Computed values

[MACE-MPA-0 (machine-learned potential)] TiO2(B) in C2/m, (001) slab, t_film = 6.3 Å: surface energy γ = 0.3 J/m^2 [experimental value: TiO2 (rutile, P42/mnm): mean surface energy 2.2 J/m² (anhydrous surface)]
[r2SCAN+SOC] α-MoB2 in P6/mmm, (11-20) surface, 6.0 Å film (remark: doubtful: it includes the strain energy of another functional's geometry): surface energy γ = 2.2 J/m^2
[r²SCAN] Y4SeSTe4 in Imm2, (100) slab, t_film = 4.4 Å (remark: doubtful: it includes the strain energy of another functional's geometry): surface energy γ = 0.6 J/m^2
[PBEsol] MoGeSi in Cmmm, (010) slab, t_film = 12.1 Å (remark: doubtful: it includes the strain energy of another functional's geometry): surface energy γ = 2.0 J/m^2
[PBE] La-Ni-In compound La2Ni2In in P4/mbm, (100) slab, t_film = 11.3 Å (remark: doubtful: it includes the strain energy of another functional's geometry): surface energy γ = 1.0 J/m^2
[PBEsol] Hf4CN2 in I-4m2, (100) slab, t_film = 11.3 Å: surface energy γ = 1.8 J/m^2
[EAM (force field)] Co-Ag-Cu compound CoAgCu in I4mm, (110) slab, t_film = 9.2 Å: surface energy γ = 1.3 J/m^2
[PET-OMat-S (machine-learned potential)] PtNiGeSi in P21, (100) slab, t_film = 4.9 Å: surface energy γ = 0.6 J/m^2
[r²SCAN] NaLiS2 in C2/m, (010) surface, 11.4 Å film (remark: doubtful: it includes the strain energy of another functional's geometry): surface energy γ = 0.5 J/m^2
[LDA] Al2AsSb in R3m, (11-20) surface, 8.4 Å film (remark: doubtful: it includes the strain energy of another functional's geometry): surface energy γ = 0.8 J/m^2
[PET-MAD-S 1.6 (machine-learned potential)] InGa2Al2As5 (indium gallium aluminum arsenide) in R3m, (11-20) slab, t_film = 6.1 Å: surface energy γ = 0.7 J/m^2
[r²SCAN] Hf3C2N in I4/mmm, (110) slab, t_film = 6.9 Å (remark: doubtful: it includes the strain energy of another functional's geometry): surface energy γ = 1.8 J/m^2
[r²SCAN] AgLiCl2 (silver lithium chloride) in R-3m, (10-10) slab, t_film = 5.4 Å: surface energy γ = 0.3 J/m^2
[r²SCAN] Nb3CN2 in Amm2, (010) slab, t_film = 9.1 Å: surface energy γ = 3.3 J/m^2
[PBE] rocksalt ZnO, (001) slab, t_film = 10.7 Å: surface energy γ = 0.6 J/m^2
[PET-OMAD-S (machine-learned potential)] B20 NiSi in P213, (001) surface, 4.5 Å film: surface energy γ = 1.1 J/m^2
[PET-OMAD-S (machine-learned potential)] SnSi4C2Ge3 in Cm, (010) slab, t_film = 5.5 Å: surface energy γ = 1.2 J/m^2
[MACE-MPA-0+D3(BJ) (machine-learned potential)] NaLuO2 (sodium lutetium oxide) in I41/amd, (001) slab, t_film = 7.5 Å: surface energy γ = 1.3 J/m^2
[PET-MAD-S 1.6 (machine-learned potential)] Cu-In compound CuIn4 in Ccce, (110) slab, t_film = 5.4 Å: surface energy γ = 0.5 J/m^2
[WC] Mg3ZnO4 (magnesium zinc oxide) in P3m1, (11-20) slab, t_film = 8.2 Å (remark: doubtful: it includes the strain energy of another functional's geometry): surface energy γ = 1.4 J/m^2
[PBEsol] TaWC (tantalum tungsten carbide) in P3m1, (11-20) slab, t_film = 9.2 Å: surface energy γ = 3.9 J/m^2
[PBE] WC-type NbN, (11-20) slab, t_film = 7.4 Å: surface energy γ = 2.8 J/m^2
[PBE] MgZnO2 (magnesium zinc oxide) in R-3m, (11-20) slab, t_film = 7.6 Å: surface energy γ = 1.7 J/m^2
[PET-OMat-S (machine-learned potential)] Na2CdSnS4 (sodium cadmium tin sulfide) in I-42m, (001) slab, t_film = 9.9 Å: surface energy γ = 0.7 J/m^2
[MACE-MPA-0 (machine-learned potential)] MnVP2 (manganese vanadium phosphide) in Pmn21, (010) slab, t_film = 5.3 Å: surface energy γ = 2.0 J/m^2
[PBEsol] γ''-FeN, (110) slab, t_film = 16.2 Å (remark: doubtful): surface energy γ = 1.7 J/m^2
[PBE] Rh-Ni-Al compound RhNiAl2 in P4/mmm, (110) slab, t_film = 6.3 Å: surface energy γ = 1.6 J/m^2
[PW91] Co-Ag-Cu compound CoAg2Cu in C2/m, (010) slab, t_film = 4.0 Å (remark: doubtful: it includes the strain energy of another functional's geometry): surface energy γ = 1.3 J/m^2
[PET-OMAD-S (machine-learned potential)] Nb2CN in Imm2, (100) surface, 9.0 Å film: surface energy γ = 2.8 J/m^2
[PBEsol] PbSnS2 (lead tin sulfide) in Amm2, (010) slab, t_film = 4.1 Å: surface energy γ = 0.3 J/m^2
[r²SCAN] alpha-Zr in P63/mmc, (10-11) surface, 4.9 Å film (remark: doubtful: it includes the strain energy of another functional's geometry): surface energy γ = 1.6 J/m^2 [experimental value: Zr (α (hcp), P63/mmc): mean surface energy 1.9 J/m²]
[EAM (force field)] W-Mo compound W4Mo in R-3m, (0001) slab, t_film = 4.6 Å: surface energy γ = 3.4 J/m^2